Simulation summary

When silicon carbide (P6₃/mmc, No. 194) is calculated with r²SCAN+D3(BJ), the density of electronic states g(E) within roughly 0.2 eV on either side of the Fermi level is 0.077 states/eV per atom.
We ran GGA-PBE on ErAgOS (I-4m2) (remark: doubtful) and found that its density of electronic states g(E) within roughly 0.2 eV on either side of the Fermi level is 0.914 states/eV per atom and its spin polarization near the Fermi level is -84.34 %.
We ran DFT-LDA on K1 Nb2 O6 Sc1 (P4/mmm, No. 123) and found that its density of electronic states g(E) within roughly 0.2 eV on either side of the Fermi level is 0.489 states/eV per atom.
We ran GGA-PBEsol on corundum vanadium sesquioxide (+2.4% uniaxial strain parallel to [0001]) (remark: doubtful) and found that its density of electronic states g(E) within roughly 0.2 eV on either side of the Fermi level is 0.321 states/eV per atom and its spin polarization near the Fermi level is -6.38 %.